* the reaction IrCl(CO)* → IrCl* + CO* on Al/Ir-terminated IrAl(110): optB88-vdW//rev-vdW-DF2 (remark: this method puts whole depositions too far uphill) reaction energy (each species adsorbed separately) -0.02 eV
* tetragonal BaTiO3 [P4mm], Ti-site P, atoms exchanged with reservoirs of the pure elements: r2SCAN with HSE06 band edges (remark: the perfect host is probably unstable at 0 K; not checked against measurements) formation energy with Fermi level in mid gap 2.83 eV, most stable charge with Fermi level in mid gap 1 e
* gaseous SiHClBr2, name: dibromochlorosilane: ωB97M-V//ωB97X-D3(BJ) (remark: not checked against measurements) adiabatic electron affinity 0.83 eV, anion vertical detachment energy 2.71 eV
* AlN [P63mc], indium on the aluminum site at the (10-10) inversion domain boundary (IDB*), q = 0: HSE06 on r2SCAN geometries (remark: not checked against measurements) segregation energy (on the site nearest the fault plane, negative if bound) 0.088 eV, segregation energy (on the lowest site near the fault, negative if bound) -0.006 eV